DFT results

HSE06 predicts that the (010) surface of Hg2ZnSTe2 (Imm2) (8.8 Å film) has an ionisation energy of 5.29 eV.

HSE03 predicts that a monoclinic palladium diantimonide(001) slab (C2/c) (d_slab = 15.0 Å) has a calculated bandgap energy of 0.00 eV. When bulk PdSb2 (Pa-3) is measured, the band gap is 0 eV (a metal, no gap).

PBE gives the (100) surface of CaZn2Si2 (Imm2) (8.2 Å film) a ⟨dNN⟩ of 2.615 angstrom, a film thickness (nucleus to nucleus) of 6.393 angstrom and a minimum atomic pair distance r_min of 2.446 angstrom.

PBEsol gives a 2D sheet of NbSeSI2 an ionisation energy of 5.16 eV.